Computed values

HSE06-D3(BJ)//r²SCAN+rVV10 gives the reaction N-H* + Ti(NMe2)4 → N-Ti(NMe2)3* + HNMe2 (first ligand exchange) on NH₂/H-terminated GaN(10-10) (one NH₂ per surface Ga, one H per surface N) (slab area 0.99 nm² per cell) (remark: not checked against measurements; includes a rearrangement after desorption) a desorption energy of the gaseous product of -0.30 eV.